BiS$_{4}$Sc$_{6}$ [Cmcm]
functional: DFT-r2SCAN
mean Bader basin volume (Bi): 40.5 Å³
mean Bader basin volume (Sc): 12.6 Å³
mean Bader basin volume (S): 25.1 Å³

C$_{16}$H$_{13}$Cl$_{2}$P [P$\bar{1}$]
functional: r2SCAN+rVV10 shifted to the HSE06 gap
refractive index at long wavelengths: 1.94
electronic permittivity: 3.76
refractive index at 589 nm: 2.08
birefringence at long wavelengths: 0.631
birefringence at 589 nm: 0.877
onset of direct absorption at 1 per μm: 3.01 eV